Computed values

HSE06 gives a (110) surface slab of Sr2MgZn (slab thickness of about 14 Å, surface indexed in the ordered cell) a work function of 2.7 eV. r2SCAN predicts that PtCu in Pmc21 has a density of states within about 0.4 eV of the Fermi level of 0.653 states/eV per atom. r2SCAN gives Ca substituting for In in zinc-blende InAs in F-43m (1 in 16) a lattice constant a of 6.139 Å, a mean distance from the doped site to its 4 nearest neighbours of 2.817 Å and a change in volume per atom of 1.506 %. HSE06 gives CaGeO3 in C2/c, #15 a shortest distance between two atoms of 1.703 Å. TM predicts that mercury incorporated on the aluminum sublattice (8-fold site) in BaGa4Al3 in P4/mmm, #123 (sublattice concentration 1/12) has a density of states within about 0.4 eV of the Fermi level of 0.300 states/eV per atom. rMS-RPBEl predicts that the (010) surface of Pt7Cu4 in P-1 (13.8 Å film) (remark: doubtful: it includes the strain energy of another functional's geometry) has a surface energy of 2.0 J/m2. HISS predicts that a neutral sulfur-on-selenium antisite (site 1 of 4) in NbWS2Se2 in Cm, #8 (24 atoms/cell) has a density of states within about 0.4 eV of the Fermi level of 0.273 states/eV per atom. HSE06 gives a (100) surface slab of LaSnO (~10 Å thick, indexed on the ordered crystal's axes, outermost La replaced by Lu) a work function of 3.4 eV. r2SCAN+rVV10 predicts that selenium incorporated on the sulfur sublattice (site 2 of 4) in Y5S7 in C2/m, #12 (sublattice concentration 1/21) has a density of states within about 0.4 eV of the Fermi level of 0.160 states/eV per atom. PBEsol gives a neutral F interstitial in LaNiO6At in P312 (27-atom cell) a net spin moment of the cell of 0.929 μB and a largest spin moment on one atom of 0.108 μB. r2SCAN predicts that IrCu3 in P63/mmc, #194 has a density of states within about 0.4 eV of the Fermi level of 0.854 states/eV per atom. PBEsol predicts that a neutral indium-on-magnesium antisite (site 3 of 5) in Mg12In3Ga in P4/mmm, #123 (32-atom host supercell, chemical potentials taken from the elemental phases) has a formation energy of 0.0 eV.